DFT results

Crystal & Space group & System & Theory & Remark & Result \\
\hline
the aqueous cleavage of the In-O bond of In(OH)F(H2O)-OIn(OH)2(H2O) (a cluster model of In2O3) by HF2⁻ & - & 3 further explicit waters, etchant at 1 mol/L, a path on which the metal first binds the new group & PBE0-D3(BJ)/SMD//B3LYP-D4 & this method missed its lab check; in ωB97M-V/SMD it lies below a neighboring minimum, so is no barrier from that side; includes the metal's uptake of water; the metal may hold too few waters; forms with a further bridge, which can be much lower, were left out & Gibbs energy of the second transition state relative to the separated reactants (In-O breaks, 25 °C) -35.2 kJ/mol \\
*CH$_{3}$NH$_{2}$ → *CH$_{3}$NH + *H over Ru(10$\bar{1}$5) & - & - & optB88-vdW//rev-vdW-DF2 & not checked against measurements & reaction energy (each species adsorbed separately) -0.53 eV \\
all-amorphous Al$_{2}$O$_{3}$-on-InGa$_{3}$Zn$_{2}$O$_{8}$ stack & - & O atom (bonded to 1 H at 0.98 Å, 1 Ga at 1.99 Å, 1 Zn at 2.17 Å and 1 In at 2.44 Å; bonded to the added H; 4.0 Å into the amorphous InGa3Zn2O8 from the interface) at Hf on Ga's site with added H (charge +2; 2.5 Å into the amorphous InGa3Zn2O8 from the interface) in a stack & HSE06 ΔSCF & atoms' shifts narrowly missed their lab check; one small model of the interface; includes a wider rearrangement of the stack & core-level O 1s binding-energy shift (relative to the same atom without the defect) 2.27 eV \\
the gas-phase dissociation WH2Cl3 → WHCl3 + H & - & - & B2GP-PLYP-D3(BJ)//ωB97X-D3(BJ) & not checked against measurements; a structure keeps a stray imaginary mode & bond dissociation energy at 0 K 2.16 eV \\
hexagonal La2O3 & P-3m1 & C on O's site, charge -2, on the O site with 6 La at 2.73 Å, atom: C with 6 La at 2.67 to 2.69 Å and 6 O at 3.24 to 3.25 Å, part of the defect & r2SCAN meta-GGA & - & Bader charge of C (ground state) -2.02 e \\
monoclinic ZrO$_{2}$ & - & interstitial hydrogen atom adjacent to an interstitial hydrogen atom, charge -1, spin 1/2, about C1 symmetry & r2SCAN on HSE06 geometries & this charge is never the stable one & net spin on all the H atoms 0.02 electrons; net spin on all the O atoms 0.28 electrons; net spin on all the Zr atoms 0.70 electrons \\
initially unpassivated aluminum (111) surface with fluorine adsorbed to an areal density of 3.6 atoms/nm² & - & removal of one surface atom as AlF3(g), 0.83 nm² cell & RPBE//r2SCAN+rVV10 & not checked against measurements; a rebuilt layer, which a real surface needn't reach; an upper bound & removal energy (at the easiest site found, with any ligands taken from the surface) 0.74 eV \\
amorphous InGaZnO4 of low density (5.53 g/cm³) & - & Zn atom (bonded to 4 O; 3.79 Å from the defect) at an O vacancy (charge 0; the missing O was bonded to 2 In and 1 Ga; nearest metals Ga at 1.2 Å, In at 1.8 Å, In at 2.6 Å, Ga at 3.3 Å and Zn at 3.6 Å) & r2SCAN meta-GGA & such values missed their lab check; a learned potential made the glass & quadrupole coupling C_Q of ⁶⁷Zn 23.9 MHz; field-gradient asymmetry η 0.15 \\
amorphous In-Ga-Zn-O (In:Ga:Zn = 1:1:4) & - & Ga atom (bonded to 4 O; 3.42 Å from the defect) at an O vacancy (charge +2; the missing O was bonded to 1 In, 1 Ga and 2 Zn; nearest metals Zn at 1.7 Å, Zn at 2.1 Å, Ga at 2.3 Å, In at 2.7 Å and Zn at 3.1 Å) & HSE06 on r2SCAN geometries & such values missed their lab check; a learned potential made the glass; the sign means little, as η is near 1 & quadrupole coupling C_Q of ⁷¹Ga -19.2 MHz \\
beta-Si$_{3}$N$_{4}$ & P6$_{3}$/m & interstitial carbon atom, net spin 1 μB at charge +3 and 0 μB at charge +2, in a metastable form at charge +2 & DD-r2SCAN & - & transition level above valence band (+3/+2) 1.19 eV; transition level below conduction band (+3/+2) 5.76 eV \\
low-cristobalite SiO$_{2}$(101) with 4.9 single silanol groups per square nanometre & - & reaction O-WCl4* + AlHMe2 → O-WHCl3* + AlMe2Cl (ligand swap with a co-reactant; following O-H* + WCl5 → O-WCl4* + HCl; the grafted W is bonded to one O and one OH of the surface), 1.63 nm² cell & HSE06-D3(BJ)//r2SCAN+rVV10 & not checked against measurements & activation barrier (from the adsorbed state) 0.12 eV; transition-state energy (relative to the separated reactants) -1.67 eV; reverse barrier (from the adsorbed products) 0.34 eV; overall barrier (largest rise from any state to a later one, desorption included) 1.15 eV \\
H interstitial in amorphous In-Zn-O (In:Zn = 1:1) & - & 162-atom sample no. 2, Fermi level at the conduction band minimum, against ½H2 & DD-PBE0 & a learned potential made the glass; the activation energy is too high, to judge by measurements & lowest formation energy plus long-range migration barrier (charge +1) 0.15 eV \\